Calculated properties

[r2SCAN] ScIrSb (Pnma): V/N = 19.4 A^3/atom
[HSE06] K4Au2SbP (Amm2): calculated band gap = 1.51 eV
[r2SCAN+U] Tl3CdMn2F9 (P-3m1): energy offset ΔE to the next same-spin valence band = 0.00 eV
[r2SCAN+U] BiNiIrO6 (P4_2nm): conduction-band density-of-states effective mass = 0.55 m0, effective density of states in the conduction band at room temperature = 1e+19 per cm³, energy separation to the next conduction band of the same spin = 0.06 eV, hole mass = 9.4 m0, hole DOS effective mass = 9.3 m0, valence band effective density of states N_v at room temperature = 7.1e+20 per cm³
[r2SCAN+rVV10] C20H22Mo2N2O8 (P-1): bulk modulus divided by modulus of rigidity = 1.75, longitudinal sound velocity = 3.49 km s⁻¹, transverse acoustic velocity = 1.99 km s⁻¹, mean sound velocity v_m = 2.21 km s⁻¹, Debye characteristic temperature = 310 K, theoretical minimum κ_L = 0.92 W/(m K)
[r2SCAN+rVV10 shifted to the HSE06 gap] Na2TlNpCl6 (R3): direct absorption onset at α = 1 μm⁻¹ = 4.88 eV, calculated E_onset − E_g = 1.05 eV, direct absorption onset at α = 10 μm⁻¹ = 5.07 eV, direct optical absorption coefficient α at λ = 589 nm = 0.00 per μm, theoretical maximum power conversion efficiency of a 0.5 μm thick solar cell from direct absorption = 0.0 %
[r2SCAN+rVV10] hexagonal CsMgPO4·6H2O: 5p-projected electron count per Cs site in the occupied bands = 6.0, normalized first moment of the occupied Cs 5p projected density of states about the VBM = -6.12 eV, 1s-projected electron count per H site in the occupied bands = 0.4, normalized first moment of the occupied H 1s projected density of states about the VBM = -6.62 eV, 3p-projected electron count per P site in the occupied bands = 1.1, normalized first moment of the occupied P 3p projected density of states about the VBM = -4.29 eV
[r2SCAN] Y3Ni3Cu (Cmcm): Y 4d partial density of states at the Fermi level per eV per Y atom = 0.76, Ni 3d partial density of states at the Fermi level per eV per Ni atom = 0.32, Cu 3d partial density of states at the Fermi level per eV per Cu atom = 0.10